Computed values

We ran DFT-PBE on TiGe₂O₆ in #21 (on the lattice of TiSi2O6) (remark: doubtful) and found that its mean nearest-neighbour (NN) spacing is 1.722 Å and its avg. NN distance at the Ge site (4 neighbors) is 1.718 Å.